Computed values

r2SCANh gives NbNOF6 (space group P-1) a calculated smallest direct gap of 4.63 eV, a mass per unit volume of 3.14 g cm⁻³ and an E_hull (compound itself excluded from the hull) of -76 meV atom⁻¹.
r2SCAN+U predicts that BaSr3Mn4O12 (space group P-3m1) has a magnetic moment of 0.00 Bohr magnetons per atom.
r2SCAN+rVV10 gives ScAsS₃ (space group P2₁/m, no. 11) a heat of formation of -1.08 eV per atom.
r²SCAN predicts that barium nickel fluoride (BaNi₄F₁₂) (space group Im3̄, no. 204) has a highest magnetic moment on any atom of 1.38 μB, a saturation magnetisation μ_0M_s of 0.31 T, an absolute DOS spin polarization at EF of 100 % and a lowest energy among non-FM spin configurations, referenced to FM of 39 meV per magnetic atom.